DFT results

compound & case & method & remark & result \\
\hline
bare Si(001)-2×1 surface & reaction Si4H10(g) → Si2H5* + Si2H5* (dissociative adsorption; the two halves go to facing atoms of two dimer rows) at whichever two nearby dimer atoms give the lowest path (bare Si and bare Si), cell cross-section 2.36 nm² parallel to the surface & rev-vdW-DF2//r2SCAN+rVV10 & not checked against measurements & E_ads before reaction (negative = bound) -0.93 eV; energy of reaction from isolated reactants to product, at the best site identified -2.75 eV \\
a-SiO2 surface with OH coverage of 4.1 nm⁻² & etch step (*O)SiF3 + CH2F2(g) → *OCH2F + SiF4(g) (CH2F2 breaking the last Si-O back bond; once the site has reacted with 2 HF), Si center with bond distances of 1.56, 1.57 and 1.57 Å to F and 1.60 Å to O before reaction, 1.60 Å bond cleaved, 1.45 nm² simulation cell & RPBE//r2SCAN+rVV10 & not checked against measurements; one patch of a glass that a learned potential made; one site of one small amorphous model; the surface is metastable, as it has a lower form & adsorption energy E_ads before reaction (negative = exothermic) 0.20 eV; ΔE (separated reactants → separated products) -0.04 eV; ΔE_rxn (separated reactants → separated products, best site found) -0.18 eV; final-state energy relative to the separated reactants (products still adsorbed) 0.30 eV \\